According to DFT-PBEsol, orthorhombic NiO4Zn2 (No. 74) has a volume of 10 Å³/atom.